crystal	space group	method	remark	energy of mixing from Rb2HfCl6 and Rb2HfI6 in the Fm-3m structure [meV/atom]
Rb2HfI3Cl3	Fmm2	HSEsol	doubtful: it includes the strain energy of another functional's geometry	12.24